{"compound": "the gas-phase reaction AsH2(iBu) → AsH3 + Me2C=CH2", "method": "PBE0-D3(BJ)", "remark": "not checked against measurements", "one-step activation enthalpy at 298 K [kJ mol⁻¹]": 248.3, "one-step entropy change on activation at 298 K and 1 bar [J/(mol K)]": 0}
{"compound": "gas-phase reaction Hf(CH3)2Cp2 + Si(OH)2(OSiH3)2 → Hf(OSi(OH)(OSiH3)2)(CH3)Cp2 + CH4", "system": "second reactant: a molecular model of a geminal silanol; surface modeled: silica", "method": "ωB97M-V//ωB97X-D3(BJ)", "remark": "not checked against measurements", "ΔH‡(298 K) relative to separated reactants on the singlet surface [kJ mol⁻¹]": 1.7}
{"compound": "gas-phase reaction SiMe(OMe)3 + NH3 → SiMe(NH2)(OMe)2 + MeOH", "method": "ωB97M(2)//PBE0-D3(BJ)", "remark": "not checked against measurements; the barrier from the reactants' complex may be much higher", "Δ‡H (one step, 298 K, from separated reactants) [kJ mol⁻¹]": 125.9}
{"compound": "gas-phase reaction AlH2(OMe) → AlH3 + HCHO", "method": "CCSD(T)//PBE0-D3(BJ)", "remark": "not checked against measurements; the saddle lies below the separated products", "one-step activation enthalpy at 298 K [kJ mol⁻¹]": 186.3}
{"compound": "the gas-phase reaction Y(vinyl)3 → YH(vinyl)2 + C2H2", "method": "CCSD(T)//PBE0-D3(BJ)", "remark": "not checked against measurements; the saddle lies below the separated products", "one-step activation enthalpy at 298 K [kJ mol⁻¹]": 147.2}
{"compound": "formation of Pt(NH2)2Cl2(CO) from PtCl2(CO) and N2H4 by gas-phase oxidative addition", "method": "ωB97M-V//ωB97X-D3(BJ)", "remark": "this method missed its lab check on activation energies; spin-contaminated", "ΔH‡(298 K) relative to separated reactants on the singlet surface [kJ mol⁻¹]": 53.9}
{"compound": "the gas-phase reaction IrCl(CO)2 + NH3 → Ir(NH2)(CO)2 + HCl", "method": "r2SCAN-D4//PBE0-D3(BJ)", "remark": "not checked against measurements; the saddle lies below the separated products; a lower saddle may have been missed; the barrier from the reactants' complex may be much higher", "Δ‡H (one step, 298 K, from separated reactants) [kJ mol⁻¹]": 41.6}
{"compound": "the gas-phase silylation Si(OCH3)4 + SiH4 → CH3OSi(OCH3)(SiH3)OCH3 + CH3OH", "method": "PW6B95-D3(BJ)//ωB97X-D3(BJ)", "remark": "not checked against measurements", "ΔH‡(298 K) relative to separated reactants on the singlet surface [kJ mol⁻¹]": 247.5}
{"compound": "gas-phase reaction MoO2Br2 + C6H5OH → MoO(OC6H5)(OH)Br2", "system": "second reactant: a molecular model of a phenolic hydroxyl; surface modeled: an oxidised carbon mask, or a resist", "method": "PW6B95-D3(BJ)//ωB97X-D3(BJ)", "remark": "not checked against measurements", "ΔH‡(298 K) relative to separated reactants on the singlet surface [kJ mol⁻¹]": 70.6}
{"compound": "the gas-phase reaction HfCpCl3 + HOSiH2OSiH2OH → Hf(OSiH2OSiH2OH)CpCl2 + HCl", "system": "path: proton relay through the neighboring OH; second reactant: a molecular model of a pair of neighbouring silanols; surface modeled: silica", "method": "PBE0-D3(BJ)//ωB97X-D3(BJ)", "remark": "not checked against measurements; the direct proton transfer may be lower", "ΔH‡(298 K) relative to separated reactants on the singlet surface [kJ mol⁻¹]": -7.2}
{"compound": "gas-phase reaction Al(CH3CH(CH2)CH3)I2 → Al(CH3)I2 + CH3CHCH2", "method": "PBE0-D3(BJ)", "remark": "the same calculation in ωB97M-V missed its lab check on main-group barriers", "ΔH‡(298 K), single step [kJ mol⁻¹]": 143.6, "activation entropy of an individual reaction step at 298 K and 1 bar [J/(mol K)]": -13}
{"compound": "gas-phase reaction CH3C(CH3)C(CH3)CH3 → dmbd + H2", "system": "dmbd: 2,3-dimethylbutadiene", "method": "r2SCAN+rVV10//PBE0-D3(BJ)", "remark": "the same calculation in ωB97M-V missed its lab check on main-group barriers", "ΔH‡(298 K), single step [kJ mol⁻¹]": 232.6}